With DFT-r2SCAN, we obtain for Zr4P2Se3S (Pm) (under uniaxial strain of -2.25% in the [100] direction, other dimensions fixed) (remark: doubtful) an electronic DOS in a window of about ±0.2 eV centered on the Fermi energy of 0.323 states/eV per atom.
With v2-sregTM, we obtain for CuBiOTe (P4/nmm) an electronic DOS in a window of about ±0.2 eV centered on the Fermi energy of 0.078 states/eV per atom.
Calculations on Hf2CN (Pmma) with HSEsol yield an electronic DOS in a window of about ±0.2 eV centered on the Fermi energy of 0.357 states/eV per atom.
Calculations on BaMgAl3 (I-4m2) with DFT-r2SCAN yield an electronic DOS in a window of about ±0.2 eV centered on the Fermi energy of 0.344 states/eV per atom.